Compound	Symmetry	Case	measured	Method	Result
NaLuCl4	P2/c	-	-	r2SCAN+rVV10	cell volume per atom 25.8 Å3/atom
BaCe2ZnS5	I4/mcm	-	-	r2SCAN	ρ 4.98 g/cm^3; energy relative to competing phases 3 meV/atom; cohesive energy (E_coh) 5.04 eV atom⁻¹
LiReO3	Pnma	-	-	r2SCAN	highest magnetic moment on any atom 0.58 μ_B; Js 0.00 T; absolute DOS spin polarization at EF 0.0 %; FM stabilisation energy against the most favourable competing order -42.9 meV per magnetic atom
NaMn2AsTe	I41md	transition: Néel	-	r2SCAN+rVV10 fit to orders	T_N^MF (total-energy mapping) 1363 K; Weiss temperature θ from a fit to spin-configuration energies -2203 K; magnon bandwidth W from a fit to the energies of magnetic configurations 178 meV; magnon velocity from energy mapping 48.0 km/s
ThIrIn	Pnma	-	-	r2SCAN	magnetic moment 0.00 μB per atom
Sc2Al2CO4	R3m	-	-	r2SCAN+rVV10	ρ 3.74 g/cm^3; energy relative to competing phases 18 meV/atom; cohesive energy (E_coh) 6.77 eV atom⁻¹
Na2Ti2Sb2O	I4/mmm	-	-	PBE	calculated band gap 0.00 eV
Mg7O6(OH)2	I4/mmm	-	-	r2SCAN	formation energy -2.56 eV atom⁻¹
ScCrFeSi2	I-4m2	double counting: fixed, kelvin: 600	-	PBEsol+DMFT at 600 K with a fixed double counting, paramagnetic	energy gap from paramagnetic DMFT 0.0 eV; local magnetic moment at long times in dynamical mean-field theory 1.9 μ_B; DMFT local moment μ_loc (instantaneous) 2.68 μ_B
SrLaCuFeO5	P2/m	-	-	r2SCAN+U	magnetic moment 0.00 μB per atom
Tl2Se (dithallium selenide)	P31m	-	Tl2Se (phase not stated): cohesive energy = 2.37 eV per atom (heats of formation); Tl2Se (tetragonal, P4/n): density = 9.05 g/cm³	r2SCAN+rVV10	ρ 8.76 g/cm^3; cohesive energy (E_coh) 2.89 eV atom⁻¹
UCoC2	P4/nmm	-	-	PBE	ρ 12.10 g/cm^3; energy relative to competing phases -14 meV/atom; cohesive energy (E_coh) 6.92 eV atom⁻¹; Fermi-level density of states 1.17 per eV per atom